Calculated properties

Compound & System & Functional & Remark & Result \\
\hline
Pt(111)/m-HfO$_{2}$(010)/Pt(111) MIM stack & Hf atom (bonded to 5 O at 1.99 to 2.22 Å, 1 H at 2.31 Å and 1 Pt at 3.00 Å; bonded to the added H; 3.0 Å into the monoclinic HfO2(010) from the electrode's outer plane) at H on O's site (1.7 Å into the monoclinic HfO2(010) from the electrode's outer plane) in a stack & LAK ΔSCF on r²SCAN geometries & atoms' shifts narrowly missed their lab check; one small model of the interface; the shift's zero is unsure by a few tenths of an eV; the frozen core made Hf's shifts 21% too large in test molecules & core-level Hf 4f binding-energy shift (relative to the mean line 3 to 5.5 Å from the metal in the monoclinic HfO2(010) without the defect) -0.12 eV \\
aluminum nitride & Zn–Hf defect pair ($\mathrm{Zn_{Al}}$–$\mathrm{Hf_{Al}}$), charge 0, atom: Hf with 4 N at 2.00 to 2.04 Å, part of the defect & r²SCAN ΔSCF & such values missed their lab check, which had only other elements; the frozen core may make Hf's shifts 10 to 20% too large & core-level Hf 4f binding-energy shift (relative to Hf on Al's site at charge +1) -0.68 eV; initial-state part of the Hf 4f shift (relative to Hf on Al's site at charge +1) -0.67 eV; final-state (screening) part of the Hf 4f shift (relative to Hf on Al's site at charge +1) -0.01 eV \\
amorphous SiO$_{2}$ with an amorphous HfO$_{2}$ overlayer & Hf atom (bonded to 5 O at 1.94 to 2.12 Å; 3.2 Å from the defect's centre; 1.4 Å into the amorphous HfO2 from the interface) at an O vacancy with added 2 H (charge +4; 0.3 Å into the amorphous HfO2 from the interface) in a stack & HSE06 ΔSCF & atoms' shifts narrowly missed their lab check; one small model of the interface; includes a wider rearrangement of the stack; an unsure alignment; the passivant doesn't stay bonded at the defect; the frozen core made Hf's shifts 21% too large in test molecules & core-level Hf 4f binding-energy shift (relative to the same atom without the defect) 1.47 eV \\
o-phase Hf$_{0.5}$Zr$_{0.5}$O$_{2}$(100) on an amorphous SiO$_{2}$ layer & Hf atom (bonded to 1 H at 1.96 Å and 6 O at 1.97 to 2.80 Å; bonded to the added H; 1.3 Å into the orthorhombic Hf0.5Zr0.5O2 from the interface) at an O vacancy with added 2 H (charge 0; 0.3 Å into the amorphous SiO2 from the interface) in a stack & PBEsol ΔSCF on HSE06 geometries & atoms' shifts narrowly missed their lab check; one small model of the interface; the alloy is an ordered stand-in; atoms move off their sites; the frozen core made Hf's shifts 21% too large in test molecules & core-level Hf 4f binding-energy shift (relative to the same atom without the defect) -0.18 eV; initial-state part of the Hf 4f shift (relative to the same atom without the defect) -0.07 eV; final-state (screening) part of the Hf 4f shift (relative to the same atom without the defect) -0.11 eV \\
MIM structure with a monoclinic HfO$_{2}$(010) dielectric, TiN(001) electrodes and 7.5 × 10¹⁴ cm⁻² of excess O & Hf atom (bonded to 5 O at 2.03 to 2.27 Å and 1 N at 2.05 Å; bonded to the added N; 3.0 Å into the monoclinic HfO2(010) from the electrode's outer plane) at N on O's site (1.5 Å into the monoclinic HfO2(010) from the electrode's outer plane) in a stack & PBEsol ΔSCF on r²SCAN geometries & atoms' shifts narrowly missed their lab check; one small model of the interface; includes a wider rearrangement of the stack; the frozen core made Hf's shifts 21% too large in test molecules & core-level Hf 4f binding-energy shift (relative to the same atom without the defect) -0.18 eV; initial-state part of the Hf 4f shift (relative to the same atom without the defect) -0.01 eV; final-state (screening) part of the Hf 4f shift (relative to the same atom without the defect) -0.17 eV \\
amorphous HfO2 on monolayer MoS2 & Hf atom (bonded to 5 O at 1.97 to 2.25 Å and 1 F at 2.07 Å; bonded to the added F; 2.2 Å into the amorphous HfO2 from the interface) at an O vacancy with added F (charge +1; 1.0 Å into the amorphous HfO2 from the interface) in a stack & r²SCAN ΔSCF on HSE06+D3(BJ) geometries & atoms' shifts narrowly missed their lab check; one small model of the interface; the frozen core made Hf's shifts 21% too large in test molecules & core-level Hf 4f binding-energy shift (relative to the mean line inside the amorphous HfO2 without the defect) 0.56 eV \\
monoclinic hafnium dioxide & S–Ca defect pair ($\mathrm{S_{O}}$–$\mathrm{Ca_{Hf}}$), charge -2, on the O site with 3 Hf at 2.04 to 2.14 Å, atom: Hf with 6 O at 2.06 to 2.22 Å and 1 S at 2.40 Å, 2.4 Å from the defect & PBEsol ΔSCF on r²SCAN geometries & such values missed their lab check, which had only other elements; the frozen core may make Hf's shifts 10 to 20% too large & core-level Hf 4f binding-energy shift (relative to the perfect crystal) -0.67 eV \\
amorphous HfO$_{2}$/monolayer WS$_{2}$ stack & Hf atom (bonded to 5 O at 1.97 to 2.11 Å; 3.2 Å from the defect's centre; 2.1 Å into the amorphous HfO2 from the interface) at an O dangling bond (backed by one Hf) (charge +1; 2.5 Å into the amorphous HfO2 from the interface) in a stack & r²SCAN ΔSCF on HSE06+D3(BJ) geometries & atoms' shifts narrowly missed their lab check; one small model of the interface; atoms move off their sites; the frozen core made Hf's shifts 21% too large in test molecules & core-level Hf 4f binding-energy shift (relative to the mean line inside the amorphous HfO2 without the defect) -0.13 eV \\